Q: What does r²SCAN molecular dynamics give for one impact of a neutral 35 eV Ar atom on (100)-oriented silicon with 10.2 × 10¹⁴ chlorine atoms/cm² added to its bare p(2×2) asymmetric-dimer surface (incident along the normal, aimed at a point 0.1 Å from the middle of the widest gap between the top atoms, trajectory axis 0.29 Å from Cl sitting 1.1 Å below the top and 0.60 Å from Si sitting 3.0 Å below the top, slab temperature 0 K, depth below the host's uppermost atom (above it counts as negative)) (remark: one trajectory, not a mean)?
A: The E_kin of the projectile at 45.7 fs is 1.83 eV, the E_kin of the projectile at 68.7 fs is 1.02 eV, the E_kin of the projectile at 104.6 fs is 0.55 eV, the E_kin of the projectile at 142.7 fs is 0.53 eV, the E_kin of the projectile at 220.7 fs is 0.54 eV and the E_kin of the projectile at 259.5 fs is 0.53 eV.